First-principles data

Crystal & System & Theory & Remark & Electron-impact ionization rate coefficient (Maxwellian electrons, kT = 2 eV) [m³/s] & Electron-impact ionization rate coefficient (Maxwellian electrons, kT = 3 eV) [m³/s] & Electron-impact ionization rate coefficient (Maxwellian electrons, kT = 5 eV) [m³/s] & Electron-impact ionization rate coefficient (Maxwellian electrons, kT = 10 eV) [m³/s] \\
\hline
gaseous GaH2I & name: dihydridoiodogallium & binary-encounter-Bethe (BEB) theory on G0W0 levels//ωB97X-D3(BJ) & not checked against measurements & 4.6e-16 & 3.4e-15 & 1.9e-14 & 8.4e-14 \\
gaseous Si(tBu)Cl2 & name: (tert-butyl)dichlorosilicon & binary-encounter-Bethe (BEB) theory on G0W0 levels//ωB97X-D3(BJ) & not checked against measurements & 5e-16 & 4.2e-15 & 2.9e-14 & 1.5e-13 \\